{"compound": "Nb18Al6C12O", "space_group": "P-62m", "system": "no spin", "method": "r²SCAN", "formation energy [eV per atom]": -0.72}
{"compound": "rhombohedral Ba3(AsO4)2 (barium arsenate)", "space_group": "R-3m, rhombohedral", "method": "r²SCAN+rVV10", "formation energy [eV per atom]": -2.59, "measured": "formation enthalpy = -3421.7 kJ/mol (298.15 K)"}
{"compound": "orthorhombic lanthanum gold arsenide La5Au2As", "space_group": "Pbam, orthorhombic", "method": "r²SCAN+rVV10", "formation energy [eV per atom]": -0.81}
{"compound": "monoclinic mercury cadmium telluride HgCd2Te3", "space_group": "Cc, monoclinic", "method": "HSE06+D3", "formation energy [eV per atom]": -0.38}